* B33 ZrNi(001), 10.0 Å slab: r2SCAN theoretical VBM–CBM gap 0.00 eV; vs observed: bulk ZrNi (CrB type, Cmcm): band gap = 0 eV (a metal, no gap)
* Ga₃AlAs₄(010) (Cm, monoclinic), 10.2 Å slab: PBE+D3(BJ) theoretical VBM–CBM gap 0.90 eV; vs observed: Ga0.75Al0.25As (alloy, F-43m): band gap = 1.81 eV (film, 300 K, direct, reflectivity)
* Li₂Bi₂Se₃S (Imm2, orthorhombic): PBE theoretical VBM–CBM gap 0.50 eV
* Ga2Al2SiO8 (C2/m), (001) surface, 7.4 Å film: LDA theoretical VBM–CBM gap 1.56 eV
* Ag2InSn (P21/m), (010) surface, 4.9 Å film: r2SCAN theoretical VBM–CBM gap 0.00 eV
* arsenic trisulfide (As₂S₃) (P1̄, triclinic): HSE06@PBE theoretical VBM–CBM gap 2.36 eV; vs observed: As2S3 (amorphous, glass): band gap = 2.5 eV
* TiPtSiGe(010) (Pmc2₁, orthorhombic), 6.5 Å slab: PBE theoretical VBM–CBM gap 0.00 eV
* Mg₄SO₃ (Pm3̄m, cubic): PBE theoretical VBM–CBM gap 3.60 eV